Calculated properties

formula  space group  system  theory  calculated E_gap [eV]  observed
Tl3SbS3  R3m, No. 160  +1.5% uniaxial deformation along [11-20]  LDA  1.1  unstrained Tl3SbS3 (R3m): band gap 1.48 eV (direct)